Computed values

Within DFT (r2SCAN), CdTe (F-43m) with Na on 3.12% of the Cd sites (4.5×10²⁰ cm⁻³) (periodic array of neutral dopants, at the undoped r2SCAN+rVV10 lattice, site symmetry -43m) (remark: not checked against measurements) is found to have a mean nearest-neighbor distance of Na of 2.927 Å, a displacement of Na from the lattice site of 0.00 Å and a mean nearest-neighbor distance of the replaced atom in the undoped host of 2.822 Å.